Calculations on Au replacing Rh in monoclinic RhCoCuAl3 (C2) (1 in 4) with hybrid DFT (HSE06) yield a substitution energy E_sub of 2.16 eV.
Calculations on Mn replacing Ni in tetragonal W6PtNi (P4/mmm) (1 in 4) with DFT (PBEsol) yield a substitution energy E_sub of 0.87 eV.
With mBEEF, we obtain for As replacing Ge (site 1 of 13) in monoclinic SnGe13C2 (Cm) (1 in 39) (remark: doubtful: it includes the strain energy of another functional's geometry) a substitution energy E_sub of 0.68 eV.
With optPBE-vdW, we obtain for Ca substituting for Np in NpSi2 (C2/c) (1 in 8) (remark: doubtful: it includes the strain energy of another functional's geometry) a substitution energy E_sub of 0.04 eV.
Calculations on Li replacing Pt in trigonal Pt2Al3 (P-3m1) (1 in 12) with PET-OMat-S (machine-learned potential) yield a substitution energy E_sub of 2.26 eV.
Calculations on Fe substituting for Co (9-fold site) in Co5Sn7 (I4mm) (1 in 15) with hybrid DFT (HSE06) yield a substitution energy E_sub of 1.43 eV.
Calculations on Pb replacing In (site 2 of 7) in trigonal In7GaSe6S2 (P3m1) (1 in 21) with DFT (LDA) (remark: doubtful: it includes the strain energy of another functional's geometry) yield a substitution energy E_sub of 1.32 eV.
Calculations on Ge replacing Ga (site 2 of 2) in tetragonal Ga3AlP4 (I-42m) (1 in 15) with vdW-DF2 (remark: doubtful: it includes the strain energy of another functional's geometry) yield a substitution energy E_sub of 1.79 eV.
With DFT (PBEsol), we obtain for W substituting for Bi in La2BiSbTe2 (P-4m2) (1 in 4) (remark: doubtful) a substitution energy E_sub of 4.76 eV.
With rev-vdW-DF2, we obtain for Cd replacing Ca in orthorhombic CaTl2O4 (Cmcm) (1 in 6) (remark: doubtful: it includes the strain energy of another functional's geometry) a substitution energy E_sub of 4.35 eV.
With MACE-MPA-0 (machine-learned potential), we obtain for Ge replacing Bi in monoclinic ZnBi2O4 (C2/m) (1 in 8) a substitution energy E_sub of 0.13 eV.
With DFT (PBEsol), we obtain for Sn replacing Mg in tetragonal Ca4MgAg5 (P4/mmm) (1 in 4) (remark: doubtful) a substitution energy E_sub of 0.02 eV.
With DFT (r2SCAN), we obtain for Ga substituting for In (6-fold site) in In3S4 (I41/amd) (1 in 12) a substitution energy E_sub of 0.25 eV.
With DFT (PBEsol), we obtain for Cd replacing Ga in cubic Ca2AuGa (Fm-3m) (1 in 8) a substitution energy E_sub of 0.19 eV.
Calculations on Mg substituting for Au (site 3 of 3) in Ba2AgAu4Sb3 (C222) (1 in 12) with PET-OMAD-S (machine-learned potential) yield a substitution energy E_sub of 0.28 eV.
Calculations on As replacing Se (next to 6 Pb) in monoclinic Pb3Sn2S3Se2 (Cm) (1 in 6) with MACE-MPA-0 (machine-learned potential) yield a substitution energy E_sub of 1.33 eV.
Calculations on Br replacing Se (site 2 of 5) in trigonal Cd8S3Se5 (P3m1) (1 in 15) with hybrid DFT (HSE06) (remark: doubtful: it includes the strain energy of another functional's geometry) yield a substitution energy E_sub of 0.89 eV.
With DFT (r2SCAN), we obtain for Pb substituting for Bi in La5Rh2Bi (Fmmm) (1 in 4) a substitution energy E_sub of 0.56 eV.
Calculations on Na replacing Cd in triclinic Cu2CdGeSSe3 (P1) (1 in 5) with SOGGA (remark: doubtful: it includes the strain energy of another functional's geometry) yield a substitution energy E_sub of -0.43 eV.
Calculations on Y replacing Nb in ilmenite LiNbO3 (1 in 8) with r²SCAN+D3(BJ)-ATM (remark: doubtful: it includes the strain energy of another functional's geometry) yield a substitution energy E_sub of 3.22 eV.
With PET-OMat-S (machine-learned potential), we obtain for Pd replacing Ni in cubic ErNi4Cd (F-43m) (1 in 16) a substitution energy E_sub of -0.42 eV.
Calculations on Sn replacing Ir in hexagonal Ca5Ir3O12 (P-62m) (1 in 6) with r²SCAN+SOC (remark: doubtful: it includes the strain energy of another functional's geometry) yield a substitution energy E_sub of -2.42 eV.
Calculations on Mn replacing Si in tetragonal HfNi2Si2 (I4/mmm) (1 in 10) with DFT (PBEsol) yield a substitution energy E_sub of 2.63 eV.
Calculations on Ge substituting for Si in LaRhSi (P213) (1 in 8) with MACE-MPA-0 (machine-learned potential) yield a substitution energy E_sub of 0.31 eV.
Calculations on vanadium replacing Mg in karrooite (MgTi2O5) (Cmcm) (1 in 6) with r²SCAN+D3(BJ)-ATM yield a substitution energy E_sub of 1.48 eV.
With MACE-MPA-0 (machine-learned potential), we obtain for Pd substituting for Y in YB6 (Pm-3m) (1 in 4) a substitution energy E_sub of 4.43 eV.
Calculations on Mo substituting for V (site 2 of 2) in ZrV2 (P63/mmc) (1 in 24) with DFT (LDA) (remark: doubtful: it includes the strain energy of another functional's geometry) yield a substitution energy E_sub of -0.46 eV.
Calculations on S replacing O (3-fold site) in orthorhombic LiAlSi2O6 (C222) (1 in 18) with DFT (r2SCAN) yield a substitution energy E_sub of 4.01 eV.
Calculations on Ga replacing Al (10-fold site) in tetragonal ScV4Al8 (I4/mmm) (1 in 16) with TM (remark: doubtful: it includes the strain energy of another functional's geometry) yield a substitution energy E_sub of -0.20 eV.
With DFT (r2SCAN), we obtain for Cu replacing Zn (site 3 of 4) in monoclinic Cd3Zn4O7 (Cm) (1 in 12) a substitution energy E_sub of 2.44 eV.
Calculations on S replacing Se (next to 3 Cu and 1 Ge) in orthorhombic Cu2GeSe3 (1 in 15) with hybrid DFT (HSE06) (remark: doubtful: it includes the strain energy of another functional's geometry) yield a substitution energy E_sub of -0.18 eV.
With r²SCAN+SOC, we obtain for Te substituting for As (site 4 of 4) in Ga3Al2PAs4 (P1) (1 in 12) (remark: doubtful: it includes the strain energy of another functional's geometry) a substitution energy E_sub of 1.46 eV.